[ωB97M-V//ωB97X-D3(BJ)] the gas-phase dissociation B(GeH3)Cl2 → BCl2 + GeH3 (remark: not checked against measurements): bond dissociation energy at 0 K = 3.49 eV
[ωB97M-V//ωB97X-D3(BJ)] the gas-phase dissociation AlMe(NiPr2) → AlMe + NiPr2 (remark: not checked against measurements): bond dissociation energy at 0 K = 2.15 eV
[CCSD(T)//ωB97X-D3(BJ)] the gas-phase dissociation Ni(NMe2) → Ni + NMe2 (remark: not checked against measurements; spin-contaminated): bond dissociation energy at 0 K = 2.44 eV
[r2SCAN-D4//ωB97X-D3(BJ)] the gas-phase dissociation TeCl(NHMe) → TeCl + NHMe (remark: not checked against measurements): bond dissociation energy at 0 K = 2.02 eV
[ωB97M-V//ωB97X-D3(BJ)] the gas-phase dissociation Si(GeH3)F3 → Si(GeH3)F2 + F (remark: not checked against measurements): bond dissociation energy at 0 K = 6.80 eV
[r2SCAN-D4//ωB97X-D3(BJ)] the gas-phase dissociation InMe(O2CH) → InMe + O2CH (remark: not checked against measurements): bond dissociation energy at 0 K = 2.94 eV
[ωB97M-V//ωB97X-D3(BJ)] gas-phase dissociation TiCl2(NMe2)2 → TiCl2(NMe2) + NMe2 (remark: not checked against measurements): bond dissociation energy at 0 K = 2.97 eV
[CCSD(T)//ωB97X-D3(BJ)] cleavage of the ReCl₃–O bond in gas-phase ReOCl₃ (remark: not checked against measurements; some of this molecule's thresholds have a large triples correction): bond dissociation energy at 0 K = 6.29 eV